{"formula": "InSb (indium antimonide)", "sg": "F-43m, #216", "case": "substitutional Mg on the In site at the (111) intrinsic stacking fault, charge -1, relative to its site in the bulk on the polar fault's lower-energy side", "xc": "r2SCAN (VASP)", "remark": "not checked against measurements; uncertain by about 0.005 eV from the potential step across the fault", "site energy ΔE in a hexagonal (h) stacking environment, 0.5 Å from the centre of the planar defect towards the cation-terminated face [eV]": 0.000, "relative energy of the site in a hexagonally stacked layer 3.3 Å from the fault centre towards the anion-terminated face [eV]": -0.009, "E_site at d = 4.3 Å from the fault center (cation-face side, cubic layer) [eV]": 0.004, "site energy at 7.1 Å from the fault center toward the anion face (cubic stacking) [eV]": 0.001}
{"formula": "TaN (tantalum nitride)", "sg": "P-6m2, #187", "case": "WC-type structure, in hydrostatic tension", "xc": "r²SCAN", "stress under hydrostatic tension at 0.8% mean linear strain [GPa]": 8.18, "stress under hydrostatic tension at 2% mean linear strain [GPa]": 18.8, "stress under hydrostatic tension at 4% mean linear strain [GPa]": 32.9, "stress under hydrostatic tension at 6% mean linear strain [GPa]": 43.1, "stress under hydrostatic tension at 8% mean linear strain [GPa]": 50.3, "stress under hydrostatic tension at 10% mean linear strain [GPa]": 55.1}
{"formula": "amorphous In-Ga-Zn-O (In:Ga:Zn = 1:3:2)", "case": "Ga atom (bonded to 4 O; 3.77 Å from the defect) at an O vacancy holding one H (charge +1; as H on metal; the missing O was bonded to 1 In and 2 Ga; nearest metals Ga at 1.9 Å, Ga at 1.9 Å, In at 2.7 Å, Zn at 3.4 Å and In at 3.5 Å)", "xc": "r²SCAN", "remark": "not checked against measurements; a learned potential made the glass; without the cell's charged background, about 0.2 eV higher per unit of positive charge; with the core hole its sign may differ", "Ga 1s binding energy shift in the initial-state approximation, relative to the Ga mean in the pristine film [eV]": 0.34, "change in the atom's initial-state Ga 1s binding energy on introducing the defect [eV]": 0.04}
{"formula": "diamond-cubic germanium", "sg": "Fd-3m, #227", "case": "P_Ge–As_Ge, in its lowest form at each charge", "xc": "r²SCAN", "relaxation volume in charge state 0 [Å3]": 1.6, "dE_f/dε for biaxial strain in the (001) plane, tension positive, q = 0 [meV/%]": -9, "strain sensitivity of the defect formation energy under [110] uniaxial tensile stress, signed minimum over orientations (q = 0) [meV/%]": -37, "highest slope of formation energy vs. tensile strain among defect orientations, uniaxial stress along [110], charge 0 [meV/%]": 28}
{"formula": "H-transfer step from adsorbed CHOH to the Rh(211) surface, CHOH* → HCO* + H*", "xc": "harmonic transition-state theory on RPBE//rev-vdW-DF2", "log10(k1/s⁻¹), forward step, T = 200 °C": 7.8, "log10(k1/s⁻¹), forward step, T = 300 °C": 8.9, "log10(k1/s⁻¹), forward step, T = 400 °C": 9.6, "log10 of the reverse rate coefficient in s⁻¹ per surface site at 300 °C, for unit coverages of the reacting species": 8.5}
{"formula": "Lu7Te", "sg": "Cmcm, #63", "case": "r2SCAN structure, axes a < b < c", "xc": "LAK", "remark": "a lower, magnetic state may exist", "ballistic conductance per unit area across the (001) plane [×10¹⁵ S/m²]": 0.157, "ballistic conductance per unit area across the (100) plane [×10¹⁵ S/m²]": 0.469, "ballistic conductance per unit area across the (010) plane [×10¹⁵ S/m²]": 0.142, "ballistic conductance per unit area across the (110) plane [×10¹⁵ S/m²]": 0.451, "ballistic conductance per unit area across the (101) plane [×10¹⁵ S/m²]": 0.461, "ballistic conductance per unit area across the (011) plane [×10¹⁵ S/m²]": 0.153}
{"formula": "amorphous In-Ga-O with In:Ga = 3:1", "case": "O atom (bonded to 4 In; 2.94 Å from the defect) at an O vacancy (charge 0; the missing O was bonded to 2 In and 2 Ga; nearest metals Ga at 1.8 Å, In at 1.9 Å, Ga at 2.2 Å, In at 2.7 Å and Ga at 3.3 Å)", "xc": "LAK on r2SCAN geometries", "remark": "such values missed their lab check; a learned potential made the glass; it may ionize in a larger cell", "oxygen-17 quadrupolar coupling C_Q [MHz]": 1.48}
{"formula": "CH3CCHC(a) → CH2CCHC(a) + H(a) on NiSi(111)-Ni/Si", "xc": "optB88-vdW//rev-vdW-DF2", "remark": "not checked against measurements", "reaction energy at infinite separation of the adsorbed species [eV]": 0.19}
{"formula": "technetium–iridium neutral-atom pair in isolation", "case": "lowest electronic state found, head-on collision, by centre-of-mass energy", "xc": "scalar-relativistic LDA", "remark": "not checked against measurements; lacks spin-orbit coupling, which matters here", "r_min(E = 1 eV) [Å]": 1.639, "r_min(E = 3 eV) [Å]": 1.601, "r_min(E = 10 eV) [Å]": 1.509, "r_min(E = 30 eV) [Å]": 1.368, "r_min(E = 100 eV) [Å]": 1.161}
{"formula": "in-plane V_S–V_S complex in freestanding single-layer GaS", "xc": "dielectric-dependent range-separated hybrid r2SCAN", "remark": "such values missed their lab check", "trap level Et − Ev (-/0) [eV]": 2.45, "trap depth Ec − Et (-/0) [eV]": 1.85, "(0/-1) transition level referenced to vacuum [eV]": -4.89, "trap level Et − Ev (2-/-) [eV]": 3.52, "trap depth Ec − Et (2-/-) [eV]": 0.77, "(-1/-2) transition level referenced to vacuum [eV]": -3.81}
{"formula": "Hhfac adsorbed on Al-terminated θ-CuAl2(001)", "case": "Hhfac: hexafluoroacetylacetone (enol)", "xc": "detailed balance with unit sticking on r2SCAN+rVV10//rev-vdW-DF2", "remark": "the same calculation in rev-vdW-DF2 missed its lab check on binding energies", "desorption rate constant at 200 °C, log10(k/s⁻¹)": -15.2, "desorption rate constant at 300 °C, log10(k/s⁻¹)": -9.2, "desorption rate constant at 400 °C, log10(k/s⁻¹)": -5.0}
{"formula": "clean (111) surface of iridium", "case": "F atom (bonded to Ti; one of 2 alike) of intact adsorbed TiF4, coverage 0.98 per nm²", "xc": "r2SCAN ΔSCF on r2SCAN+rVV10 geometries", "remark": "its lab check passed, but had no case like this", "F 1s binding energy (referenced to the Fermi level, calibrated to one measured line) [eV]": 683.27}
{"formula": "amorphous In-Zn-O with In:Zn = 1:1", "case": "Zn atom (bonded to 4 O; 3.43 Å from the defect) at an O vacancy (charge 0; the missing O was bonded to 2 In and 2 Zn; nearest metals Zn at 1.6 Å, In at 2.0 Å, Zn at 2.1 Å, In at 2.3 Å and Zn at 3.4 Å)", "xc": "r²SCAN", "remark": "such values missed their lab check; a learned potential made the glass; it may ionize in a larger cell", "⁶⁷Zn quadrupolar coupling constant C_Q [MHz]": 22.3, "asymmetry parameter η of the electric field gradient tensor": 0.84}
{"formula": "Li adatom on free-standing single-layer 1H-MoS2 with a 21.8° tilt boundary of 5- and 7-fold rings containing S-S bonds", "case": "at the transition state for passing through", "xc": "r2SCAN+rVV10", "absolute out-of-plane displacement from the sheet mid-plane [Å]": 0.50, "QTAIM charge of Li [e]": 0.83, "nearest-neighbour Li–S distance [Å]": 2.22, "nearest-neighbour Li–Mo distance [Å]": 2.48, "deformation energy, E_def, of the 2D sheet [eV]": 0.57}
{"formula": "BH/Co(0001) adsorption system", "xc": "RPBE//rev-vdW-DF2", "remark": "the same calculation in rev-vdW-DF2 missed its lab check", "formation energy with BH3(g) and H2(g) as reference states [eV]": -0.86}
{"formula": "a regular In-O bond near the interface of amorphous Al2O3 on amorphous InGaZn4O7", "case": "2.0 Å into the amorphous InGaZn4O7 from interface 2, total charge 0, reaction: In-O + H2O → In-OH + H-O", "xc": "r2SCAN + transition-state theory with a kT/h prefactor", "remark": "one path at one site in one model; more than one step, with one saddle converged; not checked against measurements", "log10 of the forward rate constant (s⁻¹) from the ZPE-corrected barrier at 125 °C": 4.8, "log10 of the forward rate constant (s⁻¹) from the ZPE-corrected barrier at 400 °C": 8.3, "log10 kr (s⁻¹, ZPE-corrected, T = 125 °C)": 7.0, "log10 kr (s⁻¹, ZPE-corrected, T = 400 °C)": 9.6}
{"formula": "cubic Y2O3", "sg": "Ia-3", "case": "N on O's site, charge +2, spin 1/2, about C1 symmetry, nucleus: O with 1 N at 1.38 Å and 3 Y at 2.27 to 2.57 Å, 1.38 Å from the atom with the most spin", "xc": "HSE06", "oxygen-17 hyperfine interaction tensor eigenvalue closest to zero [MHz]": 16.3, "¹⁷O principal hyperfine coupling constant (middle by magnitude) [MHz]": 19.1, "¹⁷O HFC principal value Aii (greatest in magnitude) [MHz]": -108, "core contribution to the ¹⁷O Fermi contact term [MHz]": 34.1}
{"formula": "amorphous HfO2 with 6.7×10¹⁴ OH/cm²", "case": "(cyclopentadienyl)tris(dimethylamido)hafnium adsorbed on a full inhibitor layer of hexafluoroacetylacetone (enol) (bound by Hhfac + OH* → C5HO2F6* + H2O; 2.5 per nm²), less one molecule per cell,, 1.19 nm² cell", "xc": "r2SCAN+rVV10", "remark": "not checked against measurements; one patch of a glass that a learned potential made; the reference layer relaxed to a lower form", "non-dissociative adsorption energy (negative if bound) [eV]": -1.02}
{"formula": "NH* + O* → OH* + N* step on the Al-terminated (100) facet of RuAl", "xc": "harmonic transition-state theory on optB88-vdW//rev-vdW-DF2", "remark": "the same calculation in rev-vdW-DF2 missed its lab check on barriers; a lower minimum lies just before the saddle", "200 °C forward rate constant per site at unit coverages, log10(k/s⁻¹)": 5.8, "300 °C forward rate constant per site at unit coverages, log10(k/s⁻¹)": 7.0, "400 °C forward rate constant per site at unit coverages, log10(k/s⁻¹)": 7.8}
{"formula": "CH2CH(CH)O* + O* -> CH2CH(C)O* + OH* on Mo (111)", "xc": "rev-vdW-DF2", "remark": "this method missed its lab check", "E_act vs. separately adsorbed reactants [eV]": 1.09}
{"formula": "HfO2/SiO2 on Si(001) (model 2)", "case": "O atom (bonded to 1 Si at 1.63 Å and 2 Hf at 2.19 to 2.21 Å; 0.1 Å into the amorphous HfO2 from the SiO2/HfO2 interface nearest the channel's upper face) in a stack", "xc": "HSE06 ΔSCF", "remark": "atoms' shifts narrowly missed their lab check; one small model of the interface; includes this model's interface dipole", "O 1s CLS (ref. mean BE inside a-SiO2 on the upper channel surface) [eV]": -0.43}
{"formula": "cleavage of iodine from surface-bound WI2, with WI and I both staying adsorbed, on tetragonal WSi2(112) terminated by silicon", "xc": "rev-vdW-DF2", "stretched W-I bond length in the TS geometry (bond breaking) [Å]": 3.18, "ν_imag of the transition state (magnitude, slab frozen) [cm⁻¹]": 13, "q_Bader(ads) at the TS [e]": -0.35, "ZPE correction to the forward barrier [eV]": -0.01}
{"formula": "vacancy-compensated Si-doped Al0.67Sc0.33N in the layered hexagonal phase, kept flat, with 6.25% Si and 2.08% vacancies per cation site", "case": "stress-free, one quasi-random Al28Sc16Si3N48 cell", "xc": "HSE06 on r2SCAN+rVV10 geometries", "remark": "not checked against measurements", "VBO vs. wurtzite phase, anion-site alignment [eV]": 0.57, "LUMO level relative to the wurtzite phase's LUMO, aligned at the anions [eV]": -0.52}
{"formula": "wurtzite gallium nitride", "case": "V_Ga–Sn_Ga, charge -1, spin 1/2, about C1 symmetry, nucleus: N with 4 Ga at 1.94 to 1.96 Å, 2.97 Å from the atom with the most spin, the higher in isotropic coupling's size of 2 such", "xc": "PBEsol on HSE06 geometries", "isotropic hyperfine parameter A_iso of ¹⁴N [MHz]": 4.09, "b(¹⁴N) in A∥ = a + 2b [MHz]": 2.24, "¹⁴N nuclear quadrupole coupling constant [MHz]": -0.07, "local spin population from Voronoi analysis [electrons]": 0.042}
{"formula": "amorphous SiO2 with 4.1×10¹⁴ OH/cm²", "case": "reaction Hacac → acac* + H* (by O-H scission, opening one of the surface's Si-O bonds; Hacac = acetylacetone (enol)), 1.45 nm² cell", "xc": "HSE06-D3(BJ)//r2SCAN+rVV10", "remark": "not checked against measurements; one patch of a glass that a learned potential made; the slab has a lower form", "reaction energy with the products still adsorbed, referenced to the separated reactants [eV]": -0.96}
{"formula": "alpha-Al2O3", "sg": "R-3c", "case": "interstitial Cu, charge 0, spin 1/2, about C1 symmetry, nucleus: O with 3 Al at 1.80 to 1.89 Å and 1 Cu at 2.03 Å, 2.45 Å from the atom with the most spin", "xc": "r2SCAN on HSE06 geometries", "remark": "this charge is never the stable one; the sign means little, as η is near 1", "¹⁷O quadrupole coupling constant [MHz]": -2.09}
{"formula": "tetragonal Hf0.5Zr0.5O2 (P42/nmc) whose O sites are 4.69% vacant, uncompensated", "case": "stress-free, one quasi-random Hf16Zr16O61 cell", "xc": "r2SCAN+rVV10", "remark": "not checked against measurements", "Hill average of the bulk modulus, KH [GPa]": 198, "shear modulus (Voigt–Reuss–Hill average) [GPa]": 71}
{"formula": "the reaction cyclo[CH(SiH)CHCHCHCH]* → cyclo[CH(Si)CHCHCHCH]* + H* on Si-terminated tetragonal MoSi2(112)", "xc": "RPBE//rev-vdW-DF2", "remark": "the surface itself rearranges; the barrier may be too low, as DFT didn't follow the whole path", "activation energy from the adsorbed reactant [eV]": 0.66}
{"formula": "amorphous In-Ga-Zn-O (In:Ga:Zn = 4:2:3)", "case": "In atom (bonded to 5 O at 2.05 to 2.35 Å), defect-free, quenched sample 6", "xc": "r2SCAN with semicore states", "remark": "such values missed their lab check, which had only other elements; a learned potential made the glass", "QCC C_Q for In-115 [MHz]": -226}
{"formula": "F-43m SiGe host with indium incorporated at 1.56% of the germanium lattice positions (3.7×10²⁰ cm⁻³)", "case": "ordered alloy, periodic array of neutral dopants, at the undoped r2SCAN lattice, no spin-orbit coupling", "xc": "LAK on r2SCAN geometries", "remark": "the same calculation in HSE06 missed its lab check", "theoretical Δ(EC − EV) on doping for the host-like band edges [eV]": -0.088}
{"formula": "amorphous In-Ga oxide (In:Ga = 1:5)", "case": "O atom (bonded to 2 In and 1 Ga; 2.81 Å from the defect) at an O vacancy holding one H (charge -1; as H on metal; the missing O was bonded to 1 In and 3 Ga; nearest metals Ga at 1.5 Å, Ga at 2.1 Å, Ga at 2.1 Å, In at 2.3 Å and In at 3.5 Å)", "xc": "LAK on r2SCAN geometries", "remark": "such values missed their lab check; a learned potential made the glass; metals trap two of the electrons, and in HSE06 such forms are almost never as stable as charge +1", "oxygen-17 quadrupolar coupling C_Q [MHz]": 4.39}
{"formula": "β-Si3N4", "sg": "P63/m", "case": "interstitial O, charge +1, spin 1/2, about C1 symmetry, nucleus: Si with 4 N at 1.69 to 1.80 Å, 1.8 Å from the atom with the most spin, the higher in isotropic coupling's size of 2 such", "xc": "r2SCAN on HSE06 geometries", "local spin population from Voronoi analysis [electrons]": -0.006}